Zn-doped GaAlAs2 (P-4m2, 6.25% of Ga sites substituted, 6.8×10²⁰ cm⁻³), ordered alloy phase, periodic dopants in the neutral charge state, undoped r2SCAN lattice vectors, spin-orbit effects omitted by r²SCAN (remark: not checked against measurements) => change in energy on doping of the lowest level arising from the conduction band edge splitting 0.048 eV, spectral weight of the lowest CBM-derived level 78 %, dopant-induced shift of the second-lowest CBM sublevel 0.219 eV, spectral weight of the first excited sublevel of the split conduction band minimum (CBM) 16 %
bare monoclinic HfO2(001), O atom (in C5HF6O2; bonded to C, and to Hf of the surface) of reacted hexafluoroacetylacetone (enol) (split into C5HF6O2 (on Hf and O) and H (on O)), coverage 0.95 per nm² by PBEsol ΔSCF on r²SCAN+rVV10 geometries (remark: not checked against measurements; the surface is metastable, as it has a lower form; other products may be lower) => O 1s CLBE shift referenced to the O bonded to C in the free Hhfac molecule -1.85 eV
Mo(CH3C(CH2)(CH3)N)((CH3)3CN) adsorbed on Si-terminated Mo5Si3(110) by RPBE//rev-vdW-DF2 (remark: the same calculation in rev-vdW-DF2 missed its lab check) => formation energy w.r.t. Mo(s) + CH4(g) + NH3(g) + H2(g) 7.88 eV
ScAl (Pm-3m), substitutional magnesium on the aluminum site by r²SCAN => partial charge on magnesium from Bader analysis 1.34 e, magnetic moment on the Mg atom 0 Bohr magnetons, relaxation volume ΔV_rel 6.1 Å^3, nearest Mg–Sc separation 2.96 angstrom, nearest Mg–Al separation 3.32 angstrom
the aqueous cleavage of the Si-O bond of Si(OH)2-O in the ring Si(OH)2O(SiH2O)3 (a cluster model of SiO2) by H3PO4 with H3O⁺, 3 further explicit waters, etchant at 1 mol/L, its parts already together, an alternative to the lowest path found, associative path by ωB97M-V/C-PCM//B3LYP-D4 (remark: this method missed its lab check) => ΔG‡ at 25 °C (maximum rise in G from the reactants or any prior minimum) 84.6 kJ mol⁻¹
adsorbate-free Cu (111) facet, surface Cu atom (bonded to 9 Cu, and to C of the adsorbate; 0.1 Å above the adsorbate-free surface's top heavy atom; one of 3 alike) beside the adsorbed product of the step Me* → CH2* + H* (earlier: Me is adsorbed alone), at a coverage of 1.14/nm² by RPBE ΔSCF on r²SCAN+rVV10 geometries (remark: the product may have lower forms) => Cu 2p3/2 core-level binding energy (CLBE, Fermi-level reference, aligned to one measured peak) 932.73 eV, Cu 2p3/2 core-level shift with respect to the substrate line -0.08 eV
one Br atom on free-standing graphene with a divacancy rebuilt as three pentagons and three heptagons, activated complex for permeation by r²SCAN+rVV10 (remark: bonds of the sheet break open) => frozen-sheet ν̃_harm of the highest guest mode 411 cm⁻¹, ω_harm of the guest (2nd highest mode, fixed sheet) 333 cm⁻¹, 3rd highest guest frequency from a partial Hessian with the sheet frozen, negative if imaginary -119 cm⁻¹
monoclinic ZrO2, complex of a vacant oxygen site and substitutional gallium on the zirconium site, charge +2, spin 1/2, on the O site with 3 Zr at a mean 2.09 Å, about C1 symmetry, nucleus: Zr with 6 O at 2.02 to 2.20 Å, 2.18 Å from the atom with the most spin by DD-PBE0 on HSE06 geometries (remark: the isotropic part is numerically unsure by about 3 MHz; the isotropic part lacks core polarization) => isotropic component of the ⁹¹Zr hyperfine tensor 12.7 MHz
B in the Σ5 (001) twist grain boundary of BCC W, one solute per 1.00 nm² of boundary area by RPBE (remark: the same calculation in r2SCAN missed its lab check) => E_seg at the most stable segregation site, relative to an interstitial site in bulk W (negative if bound) -4.06 eV
clean MgO(100) surface, C atom (bonded to 3 H and C; one of 6 alike) of intact adsorbed SiH2(NHtBu)2, at a coverage of 0.71/nm² by PBEsol ΔSCF on r²SCAN+rVV10 geometries (remark: its lab check passed, but had no case like this) => binding energy Eb of the carbon 1s level with respect to the vacuum level of the surface without adsorbates (calibrated to one measured line) 289.32 eV
Al3Sc (Pm-3m), Be on Al's site by PBEsol on r²SCAN geometries (remark: not checked against measurements) => solution energy of Be relative to bulk Be and bulk Al 0.71 eV
F on an interstitial site of the Si-terminated NiSi2(111) / N-terminated TiN(111) coincidence interface, interfacial solute density of one atom per 0.88 nm², 7:12 surface cells in coincidence at 10.9°, TiN side strained by -2.8% and -2.8% by r²SCAN (remark: this method missed its lab check; an idealized interface, with no sites tried inside the TiN; the fracture surfaces are metastable; the conductor would break within itself first) => Rice-Wang change in work of separation per solute atom, solute on the TiN fracture surface (negative if embrittling) -1.53 eV, segregation-induced change in W_sep per unit area (solute staying on the TiN fracture surface) -0.28 J/m2
Ba-substituted Ruddlesden-Popper Sr5Ti4O13 (4 Ba on Sr sites per 2 f.u.), lowest arrangement found, stress-free, space group Fmm2, the ideal Ruddlesden-Popper cell's axes a ≤ b by LDA (remark: the same calculation in r2SCAN+rVV10 missed its lab check; functionals disagree on how polar it is; the cell is polar, so this may be a frozen ferroelectric's response) => ω_soft (E ∥ a) 48 cm⁻¹, soft-mode frequency ωs in the b direction 48 cm⁻¹, soft TO mode frequency for E ∥ c 183 cm⁻¹, soft-mode fraction of the ionic dielectric constant along a 0.40, soft-mode fraction of the ionic dielectric constant along b 0.40, soft-mode dielectric strength normalised to the sum over all polar phonons (E ∥ c) 0.13
Sn-doped InAlP2 (P-4m2, 6.25% of In sites substituted, 6.8×10²⁰ cm⁻³), ordered alloy phase, periodic dopants in the neutral charge state, undoped r2SCAN lattice vectors, spin-orbit effects omitted by HSE06 on r²SCAN geometries (remark: not checked against measurements; its carriers are neither clearly free nor bound) => energy of the conduction-band valley at fractional position 0.21 along the Γ→Z line relative to the conduction-band minimum, undoped host 0.135 eV, change on doping in the energy of the conduction valley at 0.21 of the way from Γ to Z relative to the band edge 0.021 eV, energy of the conduction valley at R relative to the band edge in the undoped host 0.323 eV
individual Zn atom on an uncovered GaAs(110) substrate, adsorption only, no surface reaction by r²SCAN+rVV10 (remark: this method missed its lab check) => energy released on adsorbing a free atom from vacuum (positive if exothermic) 1.02 eV
C diffusion along the coincidence interface of Cu(111) with two sheets of graphene, 12 surface cells on 13 of graphene, rotated 16.1°, with graphene strained by -1.5% and -1.5% by rev-vdW-DF2 (remark: the same calculation in r2SCAN missed its lab check; an idealized interface) => Ea along [-101], with any defect formation energy included 0.41 eV, Ea along [1-21], with any defect formation energy included 0.41 eV, minimum activation energy over directions, referenced to bulk diffusion -0.67 eV, Qgb,min − Q_bulk + E_seg -0.86 eV
glassy TiSi2O6, one Cl2 molecule, at one cell's bottleneck, in a ring of 4 Ti, 5 Si and 9 O atoms, centred 2.2 Å from the nearest atom of the undisturbed glass, closest contact Cl to O 2.61 Å by r²SCAN on r²SCAN+rVV10 geometries (remark: not checked against measurements; a learned potential made the glass; bonds of the glass change; for the intact gas, which may also react with the glass; counted from a lower form of the glass; a lower path may be missing) => Ea for permeation (highest transition state on the easiest route through the glass vs. the free gas) 2.66 eV, diffusion barrier (highest point on the lowest-barrier path through the glass, relative to the lowest-energy site) 2.17 eV
uncharged 180° domain wall in an SnS-type monolayer of Ge2SSe (Ge and S above, Ge and Se below), walls begun at an upper-metal row, 10 cells per period with two walls by r²SCAN+rVV10 (remark: not checked against measurements; the wall may be at a saddle, and functionals differ widely) => domain wall formation energy (< 0 when stripe domains are lower in energy) 216.30 meV/Å, wall width (steepest-slope definition, between rows) 4.6 angstrom, maximum polar displacement between domain walls normalized to the single-domain value 1.1
TiAl3 (I4/mmm), substitutional rhenium on the aluminum site, lowest-energy inequivalent site, rich limits bounded by the elemental phases or spontaneous vacancy formation, competing compounds not considered by PBEsol on r²SCAN geometries (remark: not checked against measurements) => heat of solution of bulk rhenium at the Ti-rich limit 0.46 eV, heat of solution of bulk rhenium at the Al-rich limit 1.00 eV
CoSi (P213), unsupported (100) film with a thickness of 1.75 nm, made, 32 atomic layers, Co/Si termination on both surfaces, each cut 0.87 Å above the next Co/Si layer, ordered O adlayer on the top surface at 5.2 atoms/nm², T = 300 K, transport along the higher-conductance in-plane <100> direction, projected onto atomic spheres by r²SCAN (remark: magnetic here, unlike the bulk, perhaps spuriously) => relative contribution of atomic layer 30 from the top (silicon) to the ballistic conductance 1.6 %, relative contribution of atomic layer 31 from the top (silicon) to the ballistic conductance 1.5 %, relative contribution of atomic layer 32 from the top (cobalt) to the ballistic conductance 7.5 %
beta-Ga2O3, complex of substitutional indium on the gallium site and substitutional aluminum on the gallium site, defect charge 0, Ga site with CN = 6, host d(Ga–O) = 1.94–2.07 Å by r²SCAN (remark: such values missed their lab check, which had only other elements) => Ga 2p binding energy shift relative to defect-free bulk in the initial-state approximation (single atom 2.7 Å from the defect centre) 0.03 eV, Ga 2p binding energy shift relative to defect-free bulk in the initial-state approximation (single atom 4.0 Å from the defect centre) 0.00 eV, Ga 2p binding energy shift relative to defect-free bulk in the initial-state approximation (single atom 4.5 Å from the defect centre) -0.01 eV, Ga 2p binding energy shift relative to defect-free bulk in the initial-state approximation (single atom 4.6 Å from the defect centre) -0.03 eV
Cr at the Cu/TiN coincidence phase boundary with (111) planes facing each other and N-terminated TiN, interfacial solute density of one atom per 0.66 nm², 4:3 surface cells in coincidence at 30°, TiN side strained by -2.4% and -2.4% by RPBE (remark: the same calculation in r2SCAN missed its lab check; an idealized interface, with no sites tried inside the TiN; the two sides sheared, so it depends on the coverage) => Rice-Wang change in work of separation per solute atom, solute on the TiN fracture surface (negative if embrittling) -0.41 eV
aqueous [Zr(C2H3O2)(OH)(H2O)5]²⁺, dodecahedral, singlet, ligand bound by 2 carboxyl O; ligand, in any protonation state: acetate by B3LYP-D4/C-PCM with 12 explicit outer waters => average distance from zirconium to the coordinated carboxyl oxygen 2.311 angstrom, ⟨r(Zr–OOH)⟩ 2.040 angstrom, mean Zr–O(water) bond distance 2.250 angstrom, number of solute–outer water hydrogen bonds with the solute as donor 10, number of hydrogen bonds accepted from outer-sphere water molecules 4
the second transition state in the aqueous cleavage of the Al-N bond of AlCl2(H2O)-NHAl(OH)2(H2O) (a cluster model of AlN) by HF, 3 further explicit waters, etchant at 1 mol/L, a path on which the metal first binds the new group; at this point: Al-N breaks by ωB97M-V/SMD//B3LYP-D4 => bond order (Wiberg) of the Al–N linkage to the departing fragment 0.10, central Al atomic charge (IAO) 1.26 e, leaving-nitrogen IAO charge -1.07 e
polar o-HfO2 co-doped with cation-site Y (6.25%) and anion-site H (3.12%), mechanically free, single SQS configuration Hf30Y2O62H2, uniform polarization flip, spacer layers turn polar and polar layers turn into spacers by r²SCAN (remark: the same calculation in r2SCAN+rVV10 missed its lab check; another path to the same state is lower; real films switch at far lower fields) => intrinsic coercive field for forward switching, from the steepest slope of the energy path 14.3 MV/cm, intrinsic coercive field from max. dE/dP along the path, backward switching 11.1 MV/cm
amorphous In2O3, H atom (of a hydroxyl; nearest O at 0.971 and 2.04 Å; its O has In at 2.24 Å (which has 5 O), In at 2.33 Å (6 O), In at 2.34 Å (6 O)) at interstitial H (charge -1; as a hydroxyl; nearest metals In at 2.5 Å, In at 2.6 Å, In at 2.6 Å, In at 2.7 Å and In at 3.0 Å) by r²SCAN (remark: such values missed their lab check, which had only other elements; a learned potential made the glass; it may ionize in a larger cell; metals trap two of the electrons, and in HSE06 such forms are almost never as stable as charge +1; includes a lasting rearrangement of the glass) => C_Q (e²qQ/h) of ²H 0.284 MHz, asymmetry ηQ of the quadrupole coupling tensor 0.03
SiO2 (amorphous, ordinary density, from bond switching), reaction Si-O + HBr → Si-Br + H-O of one molecule with one Si-O bond, pre-reaction complex at a representative 1.61 Å Si–O bond, attacked Si coordinated by 4 O, leaving O by 2 Si at 146° to that bond by r²SCAN+rVV10 (remark: the glass is a bond-switching model) => Si–O distance for the scissile bond (attacked to departing atom) 1.60 angstrom, distance of the molecule's bromine atom from the attacked silicon atom 3.19 angstrom, separation between the incoming molecule's Br and the transferred H 1.42 angstrom, leaving O–transferred H separation 4.03 angstrom
MoC (P-6m2), interstitial vanadium diffusion by PBEsol on r²SCAN geometries (remark: not checked against measurements) => Em in the (001) plane 1.70 eV, upper limit on the migration energy for diffusion in all three dimensions 3.28 eV, highest saddle-point energy along the V diffusion path relative to bulk V 7.98 eV
gas-phase formation of Ga(C2H5)2Br and C2H6 from Ga(C2H5)3 and HBr by protonolysis by r²SCAN-D4//ωB97X-D3(BJ) (remark: the same calculation in ωB97M-V missed its lab check on activation energies) => activation enthalpy at 298 K relative to the separated reactants on the singlet surface -16.0 kJ mol⁻¹
bare WC(0001), ending in W, ordered monolayer of the thiol C10H5F17S (R-SH → RS* + ½ H2, R = 1H,1H,2H,2H-perfluorodecyl) by r²SCAN+rVV10 on rev-vdW-DF2 geometries (remark: not checked against measurements; a small difference, which magnifies errors) => differential reaction energy per molecule from 2.28 to 2.73 molecules/nm² (negative = favorable) -3.2 eV, differential reaction energy per molecule from 2.73 to 3.42 molecules/nm² (negative = favorable) -3.2 eV
a free-standing (100) film of 6 cation layers cut from polar orthorhombic (Pca21) HfO2, polar axis c, 1×2 cell, bare, doped with 1 Al for Hf and 1 F for O per 51 Å² cell, dopants in the second cation layer by LDA on r²SCAN+rVV10 geometries (remark: not checked against measurements; includes a lasting rearrangement of the host) => incorporation energy per Al (corundum-type α-Al2O3 and HF → monoclinic HfO2 and H2O) -0.754 eV per Al, change in vacuum-level offset upon doping (face nearer the dopants minus far face) 0.35 eV
the gas-phase protolysis SiCl4 + CH3CH2OH → SiCl3OCH2CH3 + HCl by PW6B95-D3(BJ)//ωB97X-D3(BJ) (remark: the same calculation in ωB97M-V missed its lab check on activation energies; part of the path wasn't followed, so the barrier may be higher) => activation enthalpy at 298 K relative to the separated reactants on the singlet surface 58.5 kJ mol⁻¹